β-trisilicon tetranitride, C$_{Si}$-Ti$_{Si}$ complex, total magnetic moment 1 μB for q = +1 and 0 μB for q = 0, metastable configuration at q = +1
functional: HISS
remark: such values missed their lab check
emission width at 0 K (electron capture at charge +1): 0.65 eV

wurtzite AlN in P63mc, Cr on Al's site, net spin 4 μB at charge -1 and 5 μB at charge -2
functional: DFT (r2SCAN)
remark: such values missed their lab check
emission width at 0 K (hole capture at charge -2): 0.50 eV